When a Ca-on-Al substitution in V2AlC (vanadium aluminum carbide) (#194) is calculated with DFT-r2SCAN, the magnetic moment of Ca is 0 μB, the relaxation volume is 11.6 Å³, the shortest Ca-V distance is 2.81 Å and the shortest Ca-Al distance is 2.94 Å.